First-principles data

Within r²SCAN ΔSCF, Al on Zn's site next to Na on Zn's site in zinc-blende ZnS (F-43m) (charge 0, atom: Na with 4 S at 2.54 to 2.58 Å, part of the defect) (remark: such values missed their lab check, which had only other elements) is found to have a Na 1s core-level shift with respect to Na_Zn in the -1 charge state of 0.47 eV, an initial-state Na 1s binding-energy shift with respect to the Na_Zn defect with charge -1 of 0.46 eV and a final-state screening term in ΔEB(Na 1s) relative to Na_Zn(q = -1) of 0.01 eV.